* MgMoN2 in P63/mmc, at 16 GPa: GGA-PBEsol change in volume -5.276 %
* Ca2PI in R-3m, at 8 GPa: GGA-PBEsol change in volume -14.48 %
* rhombohedral TlBiS2 in R-3m, rhombohedral, at 4 GPa: GGA-PBEsol change in volume -6.946 %
* wurtzite InN in P63mc, hexagonal, at 1.5 GPa: GGA-PBEsol change in volume -1.073 %
* gamma-TiAl, at 8 GPa: GGA-PBEsol change in volume -5.737 %
* zircon-type ZrSiO4, at 20 GPa: GGA-PBEsol change in volume -7.329 %
* delafossite CuInO2 in R-3m, at 1.5 GPa: GGA-PBEsol change in volume -1.269 %
* rhombohedral Sb in R-3m, rhombohedral, at 2 GPa: GGA-PBEsol change in volume -4.156 %
* rhombohedral Y2C in R-3m, rhombohedral, at 6 GPa: GGA-PBEsol change in volume -8.008 %
* Ti2AlC MAX phase in P63/mmc, at 5 GPa: GGA-PBEsol change in volume -3.150 %
* hexagonal HfB2, at 7.5 GPa: GGA-PBEsol change in volume -2.692 %
* hcp Y in P63/mmc, hexagonal, at 1 GPa: GGA-PBEsol change in volume -2.306 %
* 2H-SnS2, at 4.5 GPa: PBE+D3(BJ) change in volume -9.425 %
* rorisite (CaFCl) in P4/nmm, at 4 GPa: GGA-PBEsol change in volume -5.627 %
* rhombohedral NaN3, at 3 GPa: r²SCAN change in volume -8.733 %
* delafossite AgInO2 in R-3m, rhombohedral, at 4 GPa: GGA-PBEsol change in volume -3.084 %